An O atom (bonded to 2 In and 1 Ga at 1.87 to 2.12 Å) in a-InGaO (In:Ga = 1:1) (quenched structure 2, no defects) was studied in LAK on r2SCAN geometries (remark: such values missed their lab check; a learned potential made the glass), where its ¹⁷O QCC (C_Q) equals 3.57 MHz.